r2SCAN meta-GGA run on LiZnFe2O4 [No. 119] finished: calculated band gap = 0.60 eV
HSE06 hybrid DFT run on Ba3LaBi3 [No. 161] finished: calculated band gap = 0.95 eV